First-principles data

| formula | symmetry | method | shear elastic modulus [GPa] | Young's modulus [GPa] |
|---|---|---|---|---|
| rhombohedral Cs3CO3F | R-3c | r2SCAN+rVV10 | 10 | 26 |
| cubic Ca3AsCl3 | Pm-3m | DFT (r2SCAN) | 28 | 69 |
| PtGeS | Pca21 | r2SCAN+rVV10 | 88 | 222 |
| monoclinic Mo11Ta5 | Pm | DFT (r2SCAN) | 109 | 285 |
| trigonal Ba3Si6O12N2 | P-3 | DFT (r2SCAN) | 47 | 118 |
| tetragonal Al6PtCa | P4/mmm | DFT (r2SCAN) | 42 | 109 |
| Sn5S6 | C2/m | r2SCAN+rVV10 | 20.9 | 54 |
| triclinic AlLiSi3O8 | P-1 | DFT (r2SCAN) | 39 | 99 |
| cubic Au3Pd20Ge6 | Fm-3m | DFT (r2SCAN) | 25 | 70 |
| orthorhombic Al5Zn2Ag4La2Ca | Immm | DFT (r2SCAN) | 42 | 106 |
| tetragonal PtLaCa | P4/mmm | DFT (r2SCAN) | 21 | 55 |
| Ga3SiCN3 | Pm | DFT (r2SCAN) | 133 | 328 |